Simulation summary

| Formula | Symmetry | Functional | Result |
|---|---|---|---|
| CsAgScCl6 | C2 | r2SCAN+rVV10 | m_e* (7° from [101]) 5.1 m_0; effective mass of electrons along the crystallographic b axis 7.5 m_0; [101̄]-direction electron mass 24 m_0 |
| EuAuSn | Imm2 | r²SCAN | europium 5d occupation number per atom 1.7; E_F-referenced center of mass of the occupied Eu 5d partial DOS -3.20 eV; europium 4f occupation number per atom 6.9; E_F-referenced center of mass of the occupied Eu 4f partial DOS -0.33 eV; gold 5d occupation number per atom 9.6; E_F-referenced center of mass of the occupied Au 5d partial DOS -4.90 eV |
| RbTi₂Cl₈ | P1̄ | r2SCAN+U+rVV10 | intraband plasma frequency 0.25 eV; root-mean-square Fermi velocity 0.22 ×10⁵ m/s; ρλ 197 ×10⁻¹⁶ Ω m²; ω_p,min 0.16 eV; largest intraband plasma frequency 0.32 eV; electrical resistivity times electron mean free path (ρ·λ) for transport along the best axis 125 ×10⁻¹⁶ Ω m² |
| La2TiGe6 | Fm-3m | r²SCAN | d_NN(Ti–Ge) 2.62 Å; d_NN(La–Ge) 3.23 Å |
| tetragonal LaBiOS₂ | - | r2SCAN+rVV10 | lanthanum 5d occupation number per atom 1.3; normalized first moment of the occupied La 5d projected density of states about the VBM -2.42 eV; lanthanum 4f occupation number per atom 0.2; normalized first moment of the occupied La 4f projected density of states about the VBM -1.51 eV; bismuth 6s occupation number per atom 1.9; normalized first moment of the occupied Bi 6s projected density of states about the VBM -10.18 eV |
| BaZn₉Al₂ | I4₁/amd | r²SCAN | N_5d(E_F) of Ba in states/(eV·Ba atom) 0.56; N_3d(E_F) of Zn in states/(eV·Zn atom) 0.009; N_3p(E_F) of Al in states/(eV·Al atom) 0.26 |
| Sc₄IrCu₂Al | R3̄m | r²SCAN | absorptive part of the interband relative permittivity at 3 eV 11; absorptive part of the interband relative permittivity at 5 eV 11 |
| FeV(PO₄)₂F₂ | P1̄ | r2SCAN+U | E_hull 41 meV per atom; mass density 3.42 g/cc |
| RbVBr₃ | P6₃cm | HSE | computed min. direct gap 4.16 eV |
| MgHfZrCu | P4mm | r²SCAN | product of resistivity and electron mean free path along the least favourable axis 30.9 ×10⁻¹⁶ Ω m² |
| BaNi₄Au₈ | I4/mmm | r²SCAN | density of states at the Fermi energy including spin-orbit interaction 0.56 per eV per atom |
| Sc₆RuRh₅ | Cmmm | r²SCAN | d_NN(Sc–Ru) 2.76 Å; d_NN(Sc–Rh) 2.77 Å |
| CrCoSi | Pnma | r²SCAN | formation energy from the elements -0.4 eV atom⁻¹ |
| LaPdAl4 | Pmma | r²SCAN | formation energy from the elements -0.6 eV atom⁻¹ |
| LaMg₂Ni₂ | C2/m | r²SCAN | elastic constant C44 44.1 GPa; elastic constant C55 27.2 GPa; elastic constant C66 19.8 GPa; elastic constant C15 3.5 GPa; elastic constant C25 -7.5 GPa; elastic constant C35 -6.0 GPa |
| CdMnIn₂Cl₆ | R3̄ | r2SCAN+U+rVV10 | VB1–VB2 splitting in the spin channel of the VBM 0.00 eV |